Simulation summary

| formula | space group | system | functional | remark | result |
|---|---|---|---|---|---|
| orthorhombic YF3 | Pnma | interstitial Cu | r2SCAN with HSE06 band edges | further charges may be stable | number of unpaired electrons in the +3 charge state 2; number of unpaired electrons in the +2 charge state 1; number of unpaired electrons in the +1 charge state 0.00; number of unpaired electrons in the -1 charge state 0.00 |
| olivine magnesium orthogermanate | - | vacant Mg site, crystallographic site 4a located at 0, 0, 0 | r2SCAN with HSE06 band edges | - | number of unpaired electrons in the -1 charge state 1; number of unpaired electrons in the -2 charge state 0.00 |
| rhombohedral BCl2O3RbZn2 | R32, no. 155 | Li incorporated on the Zn sublattice | r2SCAN with HSE06 band edges | further charges may be stable | number of unpaired electrons in the 0 charge state 1; number of unpaired electrons in the -1 charge state 0.00 |
| orthorhombic MgO3Zn2 | Imm2, no. 44 | Li incorporated on the Mg sublattice | r2SCAN with HSE06 band edges | further charges may be stable | number of unpaired electrons in the 0 charge state 1; number of unpaired electrons in the -1 charge state 0.00 |
| CsNaTiO3 | Cmcm | interstitial H | r2SCAN with HSE06 band edges | - | number of unpaired electrons in the +1 charge state 0.00; number of unpaired electrons in the 0 charge state 1; number of unpaired electrons in the -1 charge state 0.00 |
| zincblende boron nitride | - | Ge incorporated on the B sublattice | r2SCAN with HSE06 band edges | further charges may be stable | number of unpaired electrons in the +1 charge state 0.00; number of unpaired electrons in the 0 charge state 1 |
| LiAlTe2 | I-42d | Al on Li's site | r2SCAN+rVV10 with HSE06 band edges | - | number of unpaired electrons in the +2 charge state 0.00; number of unpaired electrons in the +1 charge state 1; number of unpaired electrons in the 0 charge state 0.00; number of unpaired electrons in the -1 charge state 1; number of unpaired electrons in the -2 charge state 0.00 |
| rhombohedral tribarium diarsenate | R-3m, no. 166 | Mo incorporated on the As sublattice | r2SCAN with HSE06 band edges | - | number of unpaired electrons in the +1 charge state 0.00; number of unpaired electrons in the 0 charge state 1; number of unpaired electrons in the -1 charge state 0.00 |